Calculated properties

The etch step (*Si)Ge(OH)3 → *Si(OH) + Ge(OH)2(g) (Ge(OH)2 leaving) on Si(111), with one H on each top Si atom (1.15 nm² cell) was studied in RPBE//r2SCAN+rVV10 (remark: r2SCAN+rVV10 missed its lab check on barriers), where its E_act equals 1.01 eV and its E_TS − E_products(ads) equals 1.24 eV.
Within HSE06-D3(BJ)//r2SCAN+rVV10, the reaction N-H* + benzaldehyde → N-(benzaldehyde·H)* on a-Si3N4 slab terminated by NH2 (4.3 nm⁻²) and NH (4.3 nm⁻²) (1.16 nm² cell) (remark: r2SCAN+rVV10 missed its lab check on barriers; its edge-sharing tetrahedra may be unusually reactive; one patch of a glass that a learned potential made; the slab has a lower form) is found to have an activation barrier from the adsorbed state of 0.96 eV and a transition-state energy relative to the separated reactants of 0.08 eV.
Within optB88-vdW//r2SCAN+rVV10, the reaction Mo(cht)(CO)2* + H2 → Mo(cht)(CO)(H2)* + CO on amorphous Al2O3 with 7.2 OH per nm², carrying the product of Mo(cht)(CO)3 → Mo(cht)(CO)2* + CO (1.11 nm² cell) (remark: not checked against measurements; one patch of a glass that a learned potential made; the ligand could probably leave far faster unaided; the slab has a lower form) is found to have an activation barrier from the adsorbed state of 1.87 eV and a transition-state energy relative to the separated reactants of 1.70 eV.
Within r2SCAN+rVV10, the reaction Cl* + H* → HCl(g) (recombinative desorption) at the two atoms of one dimer (Ge-Cl and Ge-H) on otherwise clean Si(001)-2×1, with its top three layers of Ge (2.36 nm² cell) (remark: this method missed its lab check on barriers) is found to have an E_act of 1.90 eV and a barrier for the back reaction of the adsorbed products of 0.03 eV.
The etch step (*O)3Si(OH) + HF(g) → (*O)3SiF + H2O(g) (HF replacing OH) on α-quartz SiO2(10-10) with 7.6 vicinal silanols per nm² (1.31 nm² cell) was studied in HSE06-D3(BJ)//r2SCAN+rVV10 (remark: r2SCAN+rVV10 missed its lab check on barriers), where its activation energy from the adsorbed state equals 1.34 eV, its transition-state energy relative to the separated reactants equals 0.69 eV and its transition-state energy relative to the adsorbed products equals 1.40 eV.
The etch step HCl(g) → Cl (on 1 Ta) + H (on 1 N) (HCl splitting its H-Cl bond, starting over Ta and N) on bare cubic TaN(100), distorted (1.54 nm² cell) was studied in r2SCAN+rVV10 (remark: not checked against measurements; no saddle was found; the ideal slab's distortion is peculiar to this cell), where its activation barrier from the start of the path equals 0.00 eV.
The reaction Si-CH3 + H2S → Si-SH + CH4 of one molecule with one Si-CH3 bond in a-SiCN:H with 39 at.% H (modeled as Si36N22C28H54) (at the bond with the lowest transition state found) was studied in PBE0-D3(BJ) on r2SCAN+rVV10 geometries (remark: barely checked against measurements; the glass is a bond-switching model; probably about 0.2 eV too low, to judge by coupled cluster on molecules; a higher saddle may lie on the way), where its activation energy E_a from the lowest-energy pre-reaction state at the bond equals 1.67 eV.
The reaction C5H5* → C5H4* + H* (ligand's decomposition on a metal; following CpH → C5H5* + H) on Mo(110) surface, no adsorbates or surface termination groups (1.12 nm² cell) was studied in r2SCAN+rVV10, where its E_act equals 0.88 eV and its reverse barrier equals 0.97 eV.
Within r2SCAN+rVV10, the etch step HF(g) → F (on 1 Hf) + H (on 1 O) (HF splitting its H-F bond, starting over Hf and O) on fluorinated monoclinic HfO2(001), with 7.6 bridging F per nm² (1.06 nm² cell) (remark: not checked against measurements; no saddle was found; the surface is metastable, as it has a lower form) is found to have an activation barrier from the start of the path of 0.00 eV.